* monoclinic AlInGa4Te3S3 in Cm: LDA energy of mixing from In2Ga4Te3S3 and Al2Ga4Te3S3 in the Cm structure -15.68 meV/atom